DFT results

| Formula | Space group | Case | Theory | Result |
|---|---|---|---|---|
| Co5Si | P4/mmm | (101) surface, 5.0 Å film | PBEsol | surface energy γ 2.7 J m⁻² |
| Mg-Sc-Pd compound Mg2Sc3Pd4 | P-3m1 | (10-10)-oriented surface, 7.9 Å thick film | r2SCAN+SOC | WF 3.6 eV |